- As1 Au1 Ba2 (Fm-3m): r2SCAN E_form -1.14 eV atom⁻¹